BP, sheet, two layers, turned 180°, B over a hollow by DFT-LDA → E_vac − E_VBM 4.81 eV
InGaS2, nanosheet, two layers, parallel, S over S by HSE06@PBE → computed min. direct gap 2.486 eV
Ga2TeSe, sheet by HSE06 hybrid DFT → computed min. direct gap 2.062 eV
In2TeSe, sheet, two layers, turned 180°, Se over Te by DFT (PBE) (remark: doubtful) → E_vac − E_VBM 4.98 eV
NbMoSSeTe2 (P3m1), 1 + 1 superlattice by DFT (PBE) (remark: doubtful: it includes the strain energy of another functional's geometry) → ΔHf -0.57 eV/atom
orthorhombic FePtNi2 (Pmm2) by AM05 (remark: doubtful: it includes the strain energy of another functional's geometry) → ΔHf -0.13 eV/atom
HgGeSe2, sheet by HSE06@PBE (remark: doubtful) → E_vac − E_VBM 5.99 eV
monoclinic Rb2Li2SeS (P21/m), 4 + 4 superlattice by r2SCAN meta-GGA → ΔHf -1.40 eV/atom
orthorhombic HfBiZn (Pmmn), 2 + 2 superlattice by DFT (PBEsol) → electronic density of states near the Fermi level (within about 0.4 eV) 0.504 states/eV per atom
HfTiCN (Pm), 2 + 2 superlattice by DFT (PBE) → ΔHf -1.34 eV/atom
ZrTiCl8 (P-1), 2 + 2 superlattice by PBE+D3(BJ) → mean bond length at the Zr site for 6-fold coordination 2.492 angstrom
trigonal Sn2SSe (P3m1) by DFT (PBE) → volume per atom 28.6 Å3/atom
TiNbCu2Al4 (P-4m2) by PET-OMAD-S (machine-learned potential) → ΔHf -0.22 eV/atom
NaBiTe2 (I41/amd) by AM05 → ΔHf -0.49 eV/atom
orthorhombic In2GaAlAs2P2 (Pmm2), 1 + 1 superlattice by HSE06@PBE → computed band gap 1.15 eV
orthorhombic SnMoNi6 (Pmm2), 1 + 1 superlattice by DFT (PBEsol) → mean bond length at the Sn site for 12-fold coordination 2.590 angstrom